[PBEsol] BaPbTi2O6 (Amm2), at 10 GPa (remark: without LO-TO splitting): highest zone-center phonon frequency = 744 cm⁻¹
[PBEsol] Nb2 O9 Pb3 Zr1 (P-3m1): volume = 14 Å³ per atom
[HSE06] In2 Se6 Zn3 (R3), +2.25% uniaxial deformation along [11-20], cell otherwise fixed: calculated smallest direct gap = 1.856 eV, hole mass (harmonic mean over directions) = 0.409 m_e, energy relative to the unstrained cell = 2.626 meV/atom, uniaxial stress, positive in tension = 1.504 GPa
[MACE-MPA-0 (machine-learned potential)] ordered ZrSiTe0.5Se0.25S0.25 (Ama2) (remark: doubtful: it relaxed to a cell whose proportions differ from the given one's by over 8%): bulk modulus = 72 GPa